Simulation summary

GGA-PBEsol run on TiWO4 [Pc] finished: ΔHf = -2.46 eV per atom